First-principles data

F_O in corundum-type dititanium trioxide (F doping level: 16.7%) was studied in r2SCAN meta-GGA, where its DOS near EF (about ±0.4 eV) equals 0.347 states/eV per atom. SnAt₂ in P6₃mc, No. 186 was studied in N12-SX, where its calculated direct band gap equals 1.558 eV and its harmonic average of the effective mass of holes over crystal directions equals 0.458 mₑ. The (110) surface of V4Ru3Co in P4/mmm (4.2 Å film) was studied in r2SCAN meta-GGA (remark: doubtful), where its DOS near EF (about ±0.2 eV) equals 1.059 states/eV per atom, its spin polarization near the Fermi level equals 37.65 % and its maximum site-projected spin moment equals 1.480 Bohr magnetons. Mn_Ti in TiRhAs in Pnma, No. 62 (1 in every 8 substituted) was studied in r²SCAN+rVV10 (remark: doubtful: it includes the strain energy of another functional's geometry), where its substitution energy equals 1.68 eV. Within r2SCAN meta-GGA, neutral V_Cu (site 1 of 2) in SrCu in Pnma, No. 62 (32 atoms per supercell) is found to have a DOS near EF (about ±0.4 eV) of 0.554 states/eV per atom. Within PET-OMat-S+D3(BJ) (machine-learned potential), neutral Zn_Sn in MgSnZn₂O₄ in Cm, No. 8 (32-atom supercell, referenced to the pure elements) is found to have a defect formation energy of -1.03 eV. Within r2SCAN meta-GGA, neutral Nᵢ in La₂PtGa in P2₁/m, No. 11 (32-atom supercell, referenced to the pure elements) is found to have a defect formation energy of -1.62 eV. Within r2SCAN meta-GGA, a Ti₄C₂PSe(112̄0) slab in P6̄m2, No. 187 (6.4 Å thick) is found to have a surface energy σ of 2.15 J/m². Within BEEF-vdW, an Ag₃Zn₂F₈(110) slab in C2/m, No. 12 (11.1 Å thick) (remark: doubtful: it includes the strain energy of another functional's geometry) is found to have a surface energy σ of 0.16 J/m². Neutral V_Ag (4-fold site) in weberite-type Ag₂CoAlF₇ (44 atoms per supercell) was studied in r2SCAN meta-GGA, where its average displacement of first-nearest-neighbor atoms away from the defect site equals 0.111 Å and its maximum atomic displacement in the host lattice equals 0.119 Å. Within mTASK, HgZn₅Se₂Te₄ in P3, No. 143 is found to have a calculated largest Eg near the Fermi energy of 1.804 eV and a calculated highest occupied to lowest unoccupied eigenvalue gap of 1.804 eV. Within HSE06 hybrid DFT, a WCo₂Ni(100) slab in I4̄m2, No. 119 (7.1 Å thick) is found to have a magnetization M of 0.83 Bohr magnetons per atom.